First-principles data

[r2SCAN] Pd₆CoAl₂ in Fmmm, No. 69 (remark: not the ground state): E_form = -0.56 eV per atom
[SevenNet-l3i5 (machine-learned potential)] Ir₅Ni₄ in I4/mmm, No. 139: E_form = 0.03 eV per atom
[r2SCAN] MgNi₂O₃ in C2/c, No. 15 (remark: not the ground state): E_form = -1.78 eV per atom
[HSE06] InScGe₂O₇ in C2/m, No. 12, C2 ordered phase, 67% dissimilar pairs: E_form = -2.24 eV per atom